Relaxed structures from a DFT study of Ga on Si's site near the interface of SiO2 on the polar faces of Al0.25Ga0.75N

They can include metastable forms and reference structures, such as a clean host or a free molecule. Learned potentials proposed many of the starting structures, and made any amorphous part.

A periodic cell (Al20Ga60H6N75O73Si32, charge +1), relaxed in r2SCAN:
266
Lattice="11.4786 0 0 -0.4415 11.4701 0 0.8757 -0.6175 24.9292" pbc="T T T"
N 2.249 8.834 0.424
N 8.414 7.187 0.521
N 4.564 11.054 0.647
N 9.341 4.152 0.664
N 6.186 4.867 0.741
N 3.238 5.695 0.725
N 0.099 6.442 0.662
N 5.347 7.917 0.698
N 0.98 3.379 0.841
N 10.701 9.558 0.818
N 7.71 10.332 0.81
N 1.809 0.386 0.857
N 10.314 1.123 0.915
N 7.171 1.889 0.865
N 4.079 2.682 0.97
Ga 1.858 7.014 1.25
Ga 10.239 7.704 1.225
Ga 3.666 0.846 1.347
Ga 11.099 4.696 1.316
Ga 7.973 5.394 1.263
Ga 7.149 8.52 1.327
Ga 4.023 9.268 1.254
Al 0.995 10.04 1.296
Ga 6.754 0.09 1.407
Ga 8.963 2.392 1.401
Ga 2.724 3.962 1.447
Al 4.964 6.149 1.386
Al 9.426 10.846 1.42
Al 0.529 1.648 1.458
Ga 5.859 3.155 1.519
N 7.991 5.448 3.239
N 1.931 7.014 3.238
N 10.234 7.722 3.199
N 4.061 9.225 3.231
N 1.059 9.98 3.197
N 6.734 0.092 3.325
N 3.678 0.853 3.295
N 0.584 1.644 3.314
N 8.933 2.409 3.339
N 11.129 4.693 3.263
N 4.966 6.215 3.278
N 7.112 8.492 3.26
N 9.398 10.793 3.291
N 5.868 3.204 3.418
N 2.764 3.997 3.368
Ga 1.899 0.327 3.889
Ga 10.28 1.125 3.924
Ga 0.984 3.44 3.947
Ga 9.356 4.214 3.921
Al 6.28 4.977 3.93
Al 3.22 5.751 3.91
Ga 0.124 6.482 3.867
Ga 8.476 7.223 3.886
Al 5.383 7.985 3.876
Al 2.336 8.756 3.888
Ga 10.737 9.502 3.86
Ga 7.626 10.274 3.929
Ga 4.529 11.021 3.935
Ga 7.176 1.885 3.982
Ga 4.08 2.659 3.958
N 1.909 0.349 5.825
N 6.298 4.983 5.818
N 3.205 5.768 5.808
N 0.162 6.462 5.836
N 8.496 7.254 5.833
N 5.386 8.035 5.779
N 2.376 8.748 5.806
N 10.747 9.524 5.802
N 10.29 1.125 5.852
N 7.167 1.854 5.906
N 4.088 2.662 5.887
N 0.967 3.458 5.873
N 9.418 4.227 5.863
N 7.597 10.319 5.87
N 4.571 11.018 5.887
Al 1.902 6.994 6.422
Ga 10.277 7.75 6.445
Ga 9.406 10.796 6.441
Al 6.744 0.102 6.481
Ga 3.674 0.856 6.479
Ga 0.586 1.639 6.466
Ga 8.959 2.413 6.459
Ga 5.872 3.199 6.498
Ga 2.756 3.973 6.459
Al 11.157 4.712 6.452
Ga 8.055 5.473 6.515
Ga 4.984 6.256 6.509
Ga 7.153 8.515 6.492
Al 4.115 9.264 6.454
Ga 1.03 10.039 6.455
N 11.171 4.692 8.333
N 1.919 6.982 8.32
N 6.755 0.13 8.366
N 3.663 0.91 8.426
N 0.636 1.605 8.403
N 8.969 2.407 8.374
N 5.854 3.244 8.447
N 2.805 3.939 8.392
N 10.263 7.782 8.385
N 7.128 8.499 8.447
N 4.165 9.249 8.364
N 1.054 10.11 8.424
N 9.424 10.796 8.368
N 8.024 5.458 8.463
N 5.049 6.262 8.498
Ga 0.11 6.487 8.941
Ga 2.375 8.772 8.922
Al 1.946 0.4 9.016
Ga 10.301 1.126 8.972
Ga 7.202 1.928 9.026
Al 4.109 2.697 8.954
Ga 1.024 3.42 9.029
Ga 9.408 4.188 9.024
Ga 3.261 5.707 9.039
Ga 10.744 9.549 9.039
Ga 7.647 10.303 8.991
Ga 4.56 11.067 9.011
Al 6.313 4.966 9.139
Ga 8.505 7.254 9.094
Al 5.422 8.027 9.141
N 4.09 2.74 10.798
N 10.316 1.149 10.874
N 9.437 4.131 10.937
N 0.154 6.524 10.859
N 2.364 8.722 10.882
N 7.698 10.318 10.9
N 1.986 0.42 10.966
N 7.267 1.94 10.971
N 1.005 3.35 10.969
N 3.202 5.752 11.023
N 8.54 7.261 11.027
N 10.792 9.592 11.027
N 4.559 11.059 10.978
N 6.321 4.95 11.098
N 5.368 8.105 11.113
Al 1.871 6.981 11.22
Ga 1.123 10.084 11.402
Ga 6.806 0.141 11.517
Ga 3.808 0.999 11.482
Al 0.564 1.592 11.543
Ga 11.205 4.705 11.513
Ga 9.433 10.866 11.525
Al 9.029 2.394 11.558
Ga 5.832 3.1 11.598
Al 3.998 9.372 11.648
Ga 2.756 3.917 11.666
Ga 8.166 5.436 11.67
Ga 10.321 7.759 11.738
Ga 7.237 8.564 11.667
Ga 4.985 6.251 11.774
O 5.155 2.007 13.06
O 3.044 9.802 13.124
O 11.78 1.085 13.184
H 2.812 3.794 13.184
O 11.428 5.189 13.244
H 10.547 7.893 13.247
O 7.008 -0.081 13.282
O 9.317 2.158 13.251
O 8.731 5.36 13.384
O 7.647 8.932 13.422
O 5.006 6.142 13.595
O 9.201 11.075 13.643
Si 10.355 1.146 13.944
Si 7.638 10.432 13.987
Si 10.127 5.276 14.179
Si 5.302 2.261 14.676
O 3.255 7.729 14.728
Si 3.257 9.337 14.676
O 6.486 3.401 14.824
Si 4.183 6.409 14.952
O 10.176 3.987 15.15
O 4.716 9.884 15.054
O 3.83 2.702 15.195
O 3.105 5.224 15.232
O 10.204 6.531 15.234
O 10.665 1.49 15.501
O 7.212 10.572 15.544
O 5.7 0.972 15.572
O 1.215 3.265 15.602
O 2.097 9.876 15.677
Si 2.758 3.751 15.801
Si 5.649 10.905 15.874
Si 11.133 3 15.962
O 7.878 5.595 15.976
Si 7.2 4.09 16.119
O 5.16 6.642 16.262
Si 9.081 6.678 16.364
O 8.863 8.295 16.586
O 11.143 9.774 16.608
O 8.198 3.023 16.827
Si 1.228 9.633 17.021
O 5.961 4.315 17.15
O 0.734 7.068 17.296
O 2.935 3.798 17.385
Si 9.739 9.422 17.37
O 5.356 10.531 17.416
O 10.729 3.239 17.537
Si 5.611 5.831 17.611
O 8.871 10.761 17.688
O 1.57 8.197 17.8
O 9.534 6.201 17.867
Si 9.2 3.047 18.11
O 1.731 10.655 18.188
O 6.925 6.322 18.473
O 4.34 5.766 18.598
Si 3.286 4.541 18.756
O 10.235 8.922 18.843
Si 5.807 -0.459 18.933
O 9.21 1.654 18.908
Ga 0.721 6.23 18.903
Si 8.846 0.097 19.028
Si 8.396 5.814 18.985
O 4.81 0.804 19.105
O 8.639 4.205 19.125
O 7.277 0.011 19.338
O 1.958 5.096 19.439
O 3.999 3.379 19.615
Si 2.044 -0.332 19.734
O 2.341 1.264 19.792
Si 3.865 1.83 19.934
O 4.949 9.746 19.913
Si 10.321 9.78 20.226
O 11.667 10.664 20.323
O 9.126 10.86 20.297
O 11.354 6.441 20.425
O 8.704 6.585 20.371
O 2.683 10.527 20.791
Si 10.07 7.026 21.139
O 10.197 8.633 21.341
Si 4.062 9.863 21.251
O 4.401 1.801 21.455
O 5.448 -0.507 22.197
O 3.705 8.629 22.23
Si 5.148 1.12 22.646
O 9.994 6.4 22.656
O 1.579 7.287 23.183
O 6.066 8.607 23.19
O 6.451 1.74 23.323
O 5.256 3.986 23.318
O 8.695 4.022 23.343
O 11.421 4.25 23.263
O 10.13 1.889 23.368
O 2.696 4.637 23.353
O 7.332 6.219 23.435
O 1.481 0.859 23.477
O 4.661 6.498 23.496
O 8.649 8.329 23.535
Si 2.69 8.369 23.516
O 7.674 10.878 23.472
Ga 1.141 5.553 23.622
O 2.029 9.874 23.571
O 10.266 10.347 23.585
Ga 6.972 3.625 23.741
Si 8.865 6.751 23.735
Ga 5.987 10.305 23.717
O 4.034 0.711 23.769
Si 10.146 3.439 23.772
Ga 11.219 0.584 23.87
Si 4.149 4.989 23.861
Si 6.08 7.188 23.859
Si 2.636 -0.063 24.043
Si 8.798 9.855 23.964
H 1.898 2.763 24.745
H 11.527 9.025 24.726
H 8.013 1.232 24.77
H 5.009 2.125 24.888

A periodic cell (Al20Ga60H6N75O73Si32, charge +1), relaxed in r2SCAN:
266
Lattice="11.4786 0 0 -0.4415 11.4701 0 0.8757 -0.6175 24.9292" pbc="T T T"
N 2.224 8.83 0.44
N 8.374 7.194 0.572
N 9.317 4.157 0.675
N 3.215 5.696 0.736
N 0.072 6.446 0.67
N 5.315 7.926 0.719
N 4.538 11.06 0.663
N 0.959 3.383 0.844
N 6.161 4.871 0.752
N 10.679 9.56 0.829
N 7.688 10.339 0.837
N 1.792 0.394 0.86
N 10.297 1.124 0.924
N 7.152 1.895 0.873
N 4.058 2.682 0.972
Ga 10.216 7.707 1.243
Ga 11.078 4.699 1.324
Ga 7.949 5.391 1.286
Ga 1.834 7.014 1.262
Ga 3.997 9.275 1.273
Al 0.975 10.046 1.3
Ga 6.732 0.1 1.42
Ga 3.644 0.852 1.359
Ga 8.946 2.396 1.409
Al 4.941 6.153 1.399
Ga 7.117 8.532 1.359
Al 9.409 10.851 1.435
Al 0.512 1.653 1.463
Ga 5.837 3.159 1.524
Ga 2.704 3.962 1.452
N 1.92 7.02 3.247
N 10.226 7.728 3.212
N 4.051 9.232 3.246
N 1.05 9.986 3.202
N 6.724 0.1 3.336
N 3.668 0.859 3.304
N 0.576 1.651 3.319
N 8.927 2.415 3.345
N 11.121 4.698 3.27
N 7.982 5.451 3.255
N 4.956 6.22 3.289
N 7.1 8.498 3.283
N 9.393 10.798 3.303
N 5.858 3.211 3.422
N 2.755 4.003 3.372
Ga 1.889 0.333 3.895
Ga 10.274 1.132 3.931
Ga 9.351 4.219 3.932
Al 6.271 4.981 3.94
Al 3.211 5.756 3.918
Ga 0.117 6.486 3.878
Ga 8.469 7.227 3.897
Al 5.372 7.989 3.891
Al 2.326 8.762 3.897
Ga 10.731 9.506 3.871
Ga 7.62 10.282 3.937
Ga 4.52 11.028 3.944
Ga 7.17 1.895 3.986
Ga 4.071 2.667 3.963
Ga 0.977 3.446 3.955
N 1.908 0.355 5.829
N 6.302 4.988 5.824
N 3.206 5.774 5.814
N 0.168 6.468 5.845
N 8.502 7.259 5.84
N 5.389 8.039 5.789
N 2.378 8.755 5.814
N 10.753 9.529 5.812
N 10.294 1.135 5.857
N 7.174 1.865 5.906
N 4.09 2.673 5.887
N 0.971 3.466 5.88
N 9.425 4.234 5.871
N 7.604 10.325 5.872
N 4.576 11.026 5.894
Al 1.908 7 6.432
Ga 9.412 10.805 6.442
Al 6.756 0.112 6.474
Ga 3.676 0.868 6.473
Ga 0.591 1.648 6.472
Ga 8.964 2.423 6.467
Ga 5.876 3.204 6.501
Ga 2.76 3.98 6.47
Al 11.164 4.72 6.464
Ga 8.062 5.479 6.52
Ga 4.987 6.258 6.514
Ga 10.284 7.753 6.454
Ga 7.161 8.521 6.492
Al 4.12 9.269 6.46
Ga 1.036 10.045 6.465
N 11.189 4.706 8.344
N 1.938 6.991 8.331
N 6.788 0.144 8.351
N 3.676 0.925 8.412
N 0.652 1.617 8.408
N 8.987 2.421 8.381
N 5.868 3.246 8.446
N 2.82 3.948 8.403
N 10.283 7.783 8.393
N 7.152 8.505 8.444
N 4.184 9.253 8.368
N 1.072 10.118 8.436
N 9.442 10.806 8.366
N 8.042 5.465 8.465
N 5.066 6.261 8.498
Ga 2.394 8.777 8.933
Al 1.968 0.417 9.014
Ga 10.318 1.136 8.973
Ga 7.219 1.939 9.03
Al 4.125 2.703 8.962
Ga 1.038 3.433 9.04
Ga 9.428 4.2 9.034
Ga 0.134 6.497 8.964
Ga 10.753 9.554 9.033
Ga 7.666 10.31 8.985
Ga 4.587 11.092 8.969
Al 6.334 4.965 9.135
Ga 3.279 5.714 9.053
Ga 8.525 7.258 9.099
Al 5.452 8.023 9.128
N 4.113 2.737 10.805
N 10.34 1.161 10.874
N 9.468 4.147 10.947
N 0.194 6.537 10.883
N 2.398 8.739 10.91
N 7.729 10.323 10.893
N 4.617 11.093 10.901
N 2.017 0.435 10.962
N 7.293 1.955 10.978
N 1.025 3.366 10.979
N 3.233 5.757 11.04
N 8.571 7.263 11.032
N 10.807 9.597 11.017
N 6.359 4.94 11.078
N 5.418 8.09 11.091
Al 1.912 6.994 11.262
Ga 1.13 10.102 11.346
Ga 6.839 0.149 11.497
Ga 3.852 0.987 11.505
Al 0.591 1.605 11.542
Ga 11.23 4.72 11.542
Ga 9.458 10.879 11.521
Al 9.055 2.409 11.557
Ga 5.848 3.103 11.611
Al 4.091 9.399 11.551
Ga 2.783 3.914 11.674
Ga 8.188 5.44 11.68
Ga 10.348 7.767 11.747
Ga 7.274 8.57 11.664
Ga 5.034 6.233 11.767
O 3.368 9.985 13.04
O 5.125 2.008 13.083
O 11.806 1.095 13.179
O 9.348 2.184 13.249
H 2.815 3.76 13.19
O 7.007 -0.077 13.267
O 11.427 5.21 13.277
H 10.557 7.917 13.257
O 8.737 5.375 13.401
O 7.657 8.949 13.423
O 5.152 5.926 13.568
O 9.217 11.094 13.61
Si 10.38 1.16 13.932
Si 7.656 10.457 13.971
Si 10.124 5.298 14.212
O 3.484 7.703 14.345
Si 3.463 9.31 14.495
Si 5.288 2.242 14.705
Si 4.268 6.354 14.848
O 6.518 3.329 14.853
O 3.086 5.272 15.143
O 10.179 4.016 15.197
O 2.073 9.817 15.236
O 4.821 9.765 15.192
O 3.858 2.761 15.284
O 10.181 6.565 15.267
O 10.673 1.494 15.489
O 7.276 10.634 15.535
O 5.639 0.914 15.57
O 1.215 3.273 15.582
Si 2.738 3.821 15.786
Si 5.71 10.891 15.916
Si 11.137 2.997 15.974
O 7.886 5.551 15.996
Si 7.216 4.04 16.142
O 5.158 6.612 16.219
O 2.112 8.843 16.345
Si 9.049 6.671 16.397
O 8.744 8.274 16.656
O 8.202 2.978 16.868
O 11.07 9.606 16.864
O 5.963 4.299 17.15
O 2.805 4.027 17.369
Si 1.043 9.252 17.519
Si 9.586 9.378 17.514
O 5.512 10.545 17.476
O 10.737 3.17 17.556
Si 5.648 5.831 17.582
O 8.748 10.74 17.819
O 9.558 6.218 17.885
Si 9.214 3.015 18.145
O 6.962 6.318 18.45
O 1.144 7.935 18.424
O 1.619 10.513 18.374
O 4.407 5.784 18.611
Si 3.328 4.583 18.767
Si 5.787 -0.463 18.983
O 9.189 1.643 18.989
Si 8.427 5.809 18.996
O 9.994 8.885 19.015
O 4.713 0.741 19.067
O 8.661 4.201 19.131
Si 8.773 0.105 19.165
Ga 1.016 6.485 19.372
O 7.202 0.067 19.515
O 3.993 3.309 19.487
O 2.108 5.155 19.626
O 2.277 1.241 19.841
Si 1.955 -0.355 19.869
Si 3.815 1.792 19.909
O 4.875 9.736 19.933
O 8.696 6.553 20.408
Si 10.215 9.761 20.37
O 9.044 10.869 20.447
O 11.575 10.639 20.463
O 11.318 6.276 20.639
O 2.629 10.556 20.919
Si 10.029 6.971 21.239
Si 4.022 9.866 21.292
O 4.411 1.808 21.412
O 10.191 8.575 21.453
O 5.422 -0.507 22.216
O 3.674 8.612 22.247
Si 5.119 1.131 22.634
O 9.932 6.362 22.753
O 1.554 7.281 23.188
O 6.024 8.613 23.209
O 6.418 1.745 23.325
O 5.226 3.993 23.323
O 11.402 4.227 23.274
O 10.095 1.881 23.388
O 8.662 4.008 23.354
O 2.667 4.637 23.365
O 1.446 0.845 23.472
O 7.283 6.215 23.473
O 4.62 6.505 23.515
Si 2.666 8.36 23.539
O 7.646 10.881 23.498
Ga 1.105 5.546 23.63
O 8.591 8.327 23.577
O 2.009 9.866 23.6
O 10.231 10.34 23.599
O 3.991 0.737 23.748
Ga 5.957 10.314 23.734
Si 10.115 3.433 23.783
Ga 6.94 3.626 23.75
Si 8.804 6.752 23.803
Ga 11.189 0.578 23.879
Si 4.119 4.99 23.874
Si 6.038 7.197 23.882
Si 2.611 -0.06 24.044
Si 8.764 9.855 23.994
H 1.876 2.772 24.748
H 11.501 9.026 24.736
H 7.999 1.236 24.777
H 4.989 2.119 24.89

A periodic cell (Al20Ga60H6N75O73Si32, charge +1), relaxed in r2SCAN:
266
Lattice="11.4786 0 0 -0.4415 11.4701 0 0.8757 -0.6175 24.9292" pbc="T T T"
N 2.253 8.838 0.43
N 8.425 7.186 0.503
N 4.566 11.06 0.646
N 9.347 4.155 0.665
N 6.189 4.871 0.738
N 3.243 5.699 0.726
N 0.106 6.445 0.668
N 5.354 7.921 0.696
N 0.985 3.383 0.844
N 10.705 9.564 0.822
N 7.714 10.336 0.811
N 1.816 0.395 0.858
N 10.318 1.127 0.918
N 7.175 1.892 0.864
N 4.083 2.683 0.966
Ga 10.244 7.707 1.224
Ga 11.104 4.701 1.321
Ga 7.979 5.399 1.258
Ga 1.863 7.017 1.257
Ga 7.159 8.52 1.32
Ga 4.03 9.272 1.256
Al 1 10.047 1.299
Ga 6.758 0.093 1.409
Ga 3.671 0.85 1.353
Ga 8.967 2.397 1.405
Ga 2.73 3.965 1.448
Al 4.968 6.154 1.386
Al 9.429 10.85 1.424
Al 0.533 1.652 1.463
Ga 5.862 3.159 1.518
N 7.994 5.451 3.238
N 1.935 7.016 3.243
N 10.237 7.725 3.199
N 4.066 9.228 3.233
N 1.063 9.984 3.2
N 6.737 0.093 3.327
N 3.682 0.855 3.3
N 0.587 1.645 3.319
N 8.936 2.41 3.343
N 11.132 4.695 3.268
N 4.97 6.217 3.279
N 7.118 8.493 3.257
N 9.401 10.795 3.295
N 5.871 3.206 3.419
N 2.768 3.998 3.369
Ga 1.903 0.33 3.895
Ga 10.283 1.126 3.931
Ga 9.359 4.216 3.925
Al 6.284 4.979 3.932
Al 3.224 5.752 3.914
Ga 0.127 6.484 3.871
Ga 8.48 7.225 3.889
Al 5.388 7.987 3.878
Al 2.341 8.759 3.892
Ga 10.74 9.504 3.864
Ga 7.629 10.275 3.933
Ga 4.533 11.023 3.941
Ga 7.179 1.886 3.986
Ga 4.083 2.66 3.963
Ga 0.988 3.441 3.951
N 1.912 0.35 5.83
N 6.301 4.983 5.821
N 3.208 5.768 5.811
N 0.164 6.462 5.841
N 8.499 7.256 5.838
N 5.389 8.036 5.782
N 2.379 8.749 5.81
N 10.751 9.525 5.806
N 10.293 1.125 5.859
N 7.169 1.853 5.91
N 4.091 2.661 5.891
N 0.97 3.457 5.878
N 9.42 4.226 5.867
N 7.6 10.32 5.877
N 4.574 11.019 5.894
Al 1.905 6.994 6.426
Al 6.746 0.101 6.491
Ga 3.676 0.855 6.489
Ga 0.59 1.637 6.475
Ga 8.961 2.413 6.466
Ga 5.875 3.199 6.502
Ga 2.758 3.972 6.464
Al 11.161 4.711 6.456
Ga 8.059 5.474 6.518
Ga 4.987 6.257 6.513
Ga 10.281 7.753 6.453
Ga 7.154 8.515 6.499
Al 4.117 9.264 6.462
Ga 1.033 10.039 6.462
Ga 9.41 10.794 6.45
N 11.174 4.69 8.338
N 1.921 6.98 8.323
N 6.755 0.128 8.379
N 3.664 0.907 8.437
N 0.639 1.6 8.413
N 8.969 2.405 8.382
N 2.806 3.936 8.397
N 10.267 7.786 8.395
N 4.166 9.248 8.373
N 1.058 10.108 8.426
N 9.429 10.79 8.38
N 5.855 3.242 8.45
N 8.028 5.459 8.466
N 5.051 6.261 8.505
N 7.126 8.499 8.457
Ga 0.112 6.486 8.945
Ga 2.373 8.771 8.932
Al 1.948 0.393 9.035
Ga 10.302 1.123 8.978
Ga 7.2 1.928 9.036
Al 4.11 2.695 8.961
Ga 1.026 3.416 9.036
Ga 9.411 4.186 9.027
Ga 3.261 5.704 9.042
Ga 7.651 10.301 9
Ga 4.559 11.065 9.026
Al 6.318 4.964 9.138
Ga 8.508 7.257 9.098
Ga 10.759 9.551 9.061
Al 5.419 8.027 9.152
N 4.092 2.741 10.804
N 10.312 1.146 10.881
N 9.441 4.128 10.94
N 0.154 6.519 10.863
N 2.363 8.71 10.884
N 7.7 10.316 10.912
N 1.991 0.416 10.981
N 7.26 1.94 10.985
N 1.004 3.343 10.977
N 3.201 5.743 11.028
N 8.54 7.266 11.033
N 4.553 11.056 11.002
N 6.331 4.944 11.091
N 5.357 8.104 11.136
N 10.815 9.597 11.054
Al 1.872 6.973 11.227
Ga 6.806 0.136 11.524
Ga 3.805 1.006 11.506
Al 0.563 1.582 11.549
Ga 11.208 4.702 11.519
Ga 1.156 10.082 11.491
Ga 9.439 10.86 11.534
Al 9.028 2.392 11.562
Ga 5.825 3.101 11.611
Ga 2.754 3.911 11.675
Ga 8.172 5.437 11.668
Ga 10.326 7.762 11.74
Ga 7.233 8.563 11.677
Al 3.972 9.373 11.661
Ga 4.991 6.235 11.765
O 5.089 2.019 13.087
O 2.887 9.853 13.109
O 11.772 1.054 13.185
H 2.801 3.779 13.196
O 11.458 5.192 13.248
O 7.007 -0.051 13.292
O 9.324 2.161 13.254
H 10.548 7.89 13.251
O 8.763 5.375 13.374
O 7.615 8.939 13.434
O 5.043 6 13.578
O 9.184 11.071 13.669
Si 10.349 1.138 13.948
Si 7.615 10.44 14.001
Si 10.154 5.295 14.178
O 3.324 7.71 14.498
Si 3.201 9.312 14.638
Si 5.281 2.284 14.696
O 6.501 3.391 14.781
Si 4.2 6.392 14.888
O 4.65 9.93 14.947
O 10.187 4.013 15.158
O 10.228 6.564 15.221
O 3.854 2.776 15.305
O 3.077 5.271 15.254
O 10.659 1.495 15.497
O 5.661 0.982 15.584
O 1.209 3.257 15.584
O 7.147 10.559 15.552
Si 2.719 3.803 15.831
O 2.119 9.655 15.783
Si 5.579 10.899 15.841
O 7.875 5.635 15.911
Si 11.126 3.001 15.964
Si 7.218 4.119 16.053
O 5.153 6.705 16.2
Si 9.073 6.723 16.321
O 8.847 8.344 16.536
O 11.164 9.725 16.618
O 8.202 3.065 16.786
O 5.963 4.362 17.065
Si 1.214 9.421 17.115
Si 9.733 9.453 17.342
O 2.749 3.937 17.437
O 5.231 10.472 17.363
O 10.722 3.206 17.535
Si 5.66 5.887 17.524
O 8.903 10.821 17.634
O 9.527 6.267 17.813
O 1.364 7.94 17.763
Si 9.183 3.082 18.086
O 1.71 10.499 18.253
O 6.949 6.383 18.394
O 4.413 5.786 18.537
Si 3.379 4.586 18.743
O 10.186 8.969 18.839
O 9.109 1.695 18.894
Si 8.415 5.869 18.933
Si 5.317 10.963 18.877
Si 8.814 0.124 18.968
O 4.803 0.787 19.067
O 8.628 4.257 19.078
O 7.246 -0.062 19.225
Ga 1.165 7.033 19.277
O 4.012 3.356 19.548
O 2.092 5.281 19.538
Si 2.022 -0.36 19.744
O 2.338 1.239 19.739
Si 3.86 1.805 19.897
O 4.902 9.731 19.895
Si 10.264 9.83 20.222
O 2.592 6.504 20.328
O 11.275 6.525 20.269
O 8.662 6.624 20.339
O 9.086 10.923 20.263
O 11.635 10.68 20.351
O 2.659 10.534 20.826
Si 10.037 7.068 21.089
O 10.138 8.677 21.33
Si 4.049 9.863 21.256
O 4.39 1.797 21.419
O 5.447 -0.504 22.181
O 3.699 8.631 22.238
Si 5.142 1.128 22.622
O 9.982 6.415 22.6
O 1.557 7.31 23.206
O 6.065 8.616 23.19
O 6.448 1.749 23.294
O 5.256 3.993 23.312
O 8.699 4.032 23.346
O 11.416 4.276 23.264
O 10.141 1.901 23.364
O 2.698 4.642 23.356
O 7.334 6.226 23.426
O 1.482 0.867 23.478
O 4.662 6.507 23.501
O 8.652 8.332 23.538
Si 2.688 8.375 23.527
O 7.676 10.882 23.471
Ga 1.149 5.565 23.626
O 2.032 9.882 23.58
O 10.267 10.355 23.585
Ga 6.973 3.634 23.735
Si 8.873 6.751 23.71
Ga 5.986 10.315 23.713
O 4.032 0.724 23.75
Si 10.151 3.449 23.774
Ga 11.22 0.591 23.875
Si 4.151 4.997 23.861
Si 6.084 7.195 23.856
Si 2.64 -0.053 24.044
Si 8.8 9.859 23.965
H 1.901 2.767 24.748
H 11.532 9.03 24.729
H 8.02 1.235 24.769
H 5.011 2.121 24.884
